- Pt₃Ir₂PdNi₆ (Pmm2, #25): PET-OMat-S (machine-learned potential) (remark: without LO-TO splitting) highest zone-center phonon 242 cm⁻¹
- La₃Zn₄Si₂ (P-62m, #189): PET-OMAD-S (machine-learned potential) volume 20.8 Å³ per atom